DFT results

compound  case  functional  remark  result
polar o-Hf0.75Zr0.25O2 with 6.25% of the cations replaced by Gd and 1.56% of the O sites left vacant as compensation  σ = 0, Hf23Zr7Gd2O63 SQS (one configuration), lowest path found for P reversal of 32 f.u., no constraint on the path  r2SCAN+rVV10  4f levels left out  volume per cation at the transition state 33.41 Å^3; theoretical electronic band gap (at the transition state) 3.97 eV
ZrO2, polar orthorhombic Pca21 structure, O sublattice 3.12% vacant with no charge compensation  Zr32O62 supercell of a (001) film at 0% biaxial strain, uniform switching path through Pbcm with oxygen crossing the cation planes  r2SCAN+rVV10  -  volume per cation at the transition state 32.61 Å^3; theoretical electronic band gap (at the transition state) 1.89 eV
Mg/W co-substituted wurtzite AlN with cation-site fractions of 12.5% Mg and 4.17% W  σ = 0, Al40Mg6W2N48 SQS (one configuration), homogeneous P reversal, wurtzite → h-BN-like → inverted wurtzite  r2SCAN+rVV10  -  volume per cation at the transition state 20.38 Å^3; c/a at the transition state 1.309; theoretical electronic band gap (at the transition state) 1.17 eV
Pca21 Hf0.5Zr0.5O2 with N replacing 3.12% of the anions and F replacing 3.12% of the anions  fully relaxed, one Hf16Zr16O60N2F2 SQS, uniform switching through the tetragonal P4_2/nmc structure  r2SCAN+rVV10  -  volume per cation at the transition state 33.60 Å^3; theoretical electronic band gap (at the transition state) 4.44 eV
Mg/Si co-substituted wurtzite AlN with cation-site fractions of 8.33% Mg and 8.33% Si  (0001) film, εxx = εyy = -3%, single SQS cell (Al40Mg4Si4N48), lowest unconstrained switching pathway found, 48 f.u. switched  r2SCAN+rVV10  -  volume per cation at the transition state 20.38 Å^3; c/a at the transition state 1.716; theoretical electronic band gap (at the transition state) 3.99 eV
Ti-substituted Pca2₁ HfO2, 12.5% of cation sites  (111) film, εxx = εyy = +2%, single SQS cell (Hf28Ti4O64), lowest unconstrained switching pathway found, 32 f.u. switched  r2SCAN+rVV10  the saddle is unconfirmed  volume per cation at the transition state 34.46 Å^3; theoretical electronic band gap (at the transition state) 3.77 eV
polar orthorhombic (Pca21) Hf0.5Zr0.5O2 with Li on 6.25% of the cation sites and compensating vacancies on 4.69% of the O sites  stress-free, one quasi-random Hf15Zr15Li2O61 cell, uniform polarization reversal through the tetragonal structure  r2SCAN+rVV10  the polar phase is strongly distorted  volume per cation at the transition state 33.50 Å^3; theoretical electronic band gap (at the transition state) 4.44 eV
zb-ZnO:Ce with Ce on 4.17% of cation sites and compensating cation vacancies on 4.17%  relaxed lattice parameters and positions (zero stress), one Zn44Ce2O48 SQS, no configurational averaging  r2SCAN+rVV10  -  cell volume divided by the number of cation sites 23.41 Å^3
ZnO with 8.33% cation-site Sc doping compensated by 4.17% cation-site vacancies in the layered-hexagonal (h-BN-type) phase, layers held planar  relaxed lattice parameters and positions (zero stress), one Zn42Sc4O48 SQS, no configurational averaging  r2SCAN+rVV10  -  cell volume divided by the number of cation sites 22.66 Å^3; c/a axial ratio 1.302
polar o-HfO2 with 12.5% of the cations replaced by Gd and 3.12% of the O sites left vacant as compensation  Hf28Gd4O62 SQS (one configuration), (111) film strained biaxially by 0%, collective polarization reversal, anions crossing the cation planes, Pbcm-mediated  r2SCAN+rVV10  4f levels left out  volume per cation at the transition state 33.62 Å^3; theoretical electronic band gap (at the transition state) 3.84 eV
antipolar orthorhombic (Pbca) ZrO2 co-doped with 3.12 cat.% Si and 3.12 cat.% Ti  relaxed lattice parameters and positions (zero stress), one Zr30SiTiO64 SQS, no configurational averaging  r2SCAN+rVV10  -  cell volume divided by the number of cation sites 33.26 Å^3
polar o-ZrO2 with 3.12% of the cations replaced by Zn and 1.56% of the O sites left vacant as compensation  (111) film, εxx = εyy = -2%, single SQS cell (Zr31ZnO63), lowest unconstrained switching pathway found, 32 f.u. switched  r2SCAN+rVV10  -  volume per cation at the transition state 33.50 Å^3; theoretical electronic band gap (at the transition state) 3.92 eV
Mg/Ge co-substituted wurtzite AlN with cation-site fractions of 8.33% Mg and 8.33% Ge  σ = 0, Al40Mg4Ge4N48 SQS (one configuration), lowest path found for P reversal of 48 f.u., no constraint on the path  r2SCAN+rVV10  -  volume per cation at the transition state 21.58 Å^3; c/a at the transition state 1.615; theoretical electronic band gap (at the transition state) 3.29 eV
tetragonal (P42/nmc) Hf0.5Zr0.5O2 with Se on 6.25% of the anion sites  stress-free, one quasi-random Hf16Zr16O60Se4 cell  r2SCAN+rVV10  the tetragonal cell is distorted, and is tetragonal only on average  cell volume divided by the number of cation sites 35.83 Å^3
polar orthorhombic (Pca21) HfO2 with Ba on 6.25% of the cation sites and compensating vacancies on 3.12% of the O sites  (111) film at -2% biaxial strain, one quasi-random Hf30Ba2O62 cell, lowest unconstrained path found for polarization reversal in 32 formula units  r2SCAN+rVV10  -  volume per cation at the transition state 33.34 Å^3; theoretical electronic band gap (at the transition state) 4.45 eV
polar orthorhombic (Pca21) ZrO2 with Sr on 6.25% of the cation sites and Ta on 12.5% of the cation sites  stress-free, one quasi-random Zr26Ta4Sr2O64 cell, uniform polarization reversal with the polar and spacer layers swapping roles  r2SCAN+rVV10  the band's highest image may be no saddle; another path to the same state is lower  volume per cation at the transition state 36.44 Å^3; theoretical electronic band gap (at the transition state) 4.21 eV